Within PET-MAD, by classical dynamics at 300 K, tetragonal Sc2Pd2In (P4/mbm, #127) (temperature: 1200) is found to have a linear thermal expansivity at 300 K by molecular dynamics using a universal machine-learned force field of 16.0 ppm/°C. hexagonal Ti3Pt3Al2 (P63/mcm, #193) (temperature: 1200) was studied in PET-MAD, by classical dynamics at 300 K, where its linear thermal expansivity at 300 K by molecular dynamics using a universal machine-learned force field equals 10.6 ppm/°C. cubic lanthanum hexaboride (LaB6) (Pm-3m, #221) (temperature: 3200) was studied in PET-MAD, by classical dynamics at 300 K, where its linear thermal expansivity at 300 K by molecular dynamics using a universal machine-learned force field equals 6.7 ppm/°C.